Calculated properties

monoclinic CoNiAs4 (P2/m)
functional: DFT-r2SCAN
elastic constant (C11): 224 GPa
elastic constant (C12): 124 GPa
elastic constant (C13): 62.8 GPa
elastic constant (C22): 187 GPa
elastic constant (C23): 49.9 GPa
elastic constant (C33): 322 GPa

monoclinic Sc2FeGe2 (C2/m)
functional: DFT-r2SCAN
elastic constant (C46): 2.7 GPa

orthorhombic La2WN3 (Immm)
functional: DFT-r2SCAN
elastic constant (C44): 91.4 GPa
elastic constant (C55): 61.1 GPa
elastic constant (C66): 75.3 GPa

monoclinic La3AuC (C2/m)
functional: DFT-r2SCAN
elastic constant (C44): 16.9 GPa
elastic constant (C55): 22.2 GPa
elastic constant (C66): 19.2 GPa
elastic constant (C15): 3.4 GPa
elastic constant (C25): 6.7 GPa
elastic constant (C35): 13.5 GPa

Cu2Al2SeS3 (C2)
functional: DFT-r2SCAN
elastic constant (C46): -0.3 GPa

orthorhombic LaScNi2 (Amm2)
functional: DFT-r2SCAN
elastic constant (C44): 25.6 GPa
elastic constant (C55): 37.2 GPa
elastic constant (C66): 25.9 GPa

Ag7Ga2 (P-31m)
functional: DFT-r2SCAN
elastic constant (C11): 141 GPa
elastic constant (C12): 84.5 GPa
elastic constant (C13): 70.0 GPa
elastic constant (C33): 152 GPa
elastic constant (C44): 19.9 GPa
elastic constant (C15): 11.8 GPa

tetragonal La2MgP2 (P4/mbm)
functional: DFT-r2SCAN
elastic constant (C11): 111 GPa
elastic constant (C12): 37.9 GPa
elastic constant (C13): 48.2 GPa
elastic constant (C33): 148 GPa
elastic constant (C44): 51.6 GPa
elastic constant (C66): 43.6 GPa

rhombohedral CdAlBiTe (R3m)
functional: r2SCAN+rVV10
elastic constant (C11): 73.2 GPa
elastic constant (C12): 30.4 GPa
elastic constant (C13): 26.8 GPa
elastic constant (C33): 83.9 GPa
elastic constant (C44): 16.7 GPa
elastic constant (C14): -6.2 GPa

triclinic C4H14MnN8O6 (P-1)
functional: r2SCAN+rVV10
elastic constant (C45): -5.6 GPa
elastic constant (C46): 0.6 GPa
elastic constant (C56): 1.8 GPa

Ag2Cr2RhS6 (C2/m)
functional: DFT-r2SCAN
elastic constant (C44): 3.0 GPa
elastic constant (C55): 3.9 GPa
elastic constant (C66): 31.3 GPa
elastic constant (C15): 3.3 GPa
elastic constant (C25): 3.6 GPa
elastic constant (C35): 14.7 GPa

triclinic Bi2S6O21 (P-1)
functional: r2SCAN+rVV10
elastic constant (C45): -5.7 GPa
elastic constant (C46): -5.8 GPa
elastic constant (C56): 2.8 GPa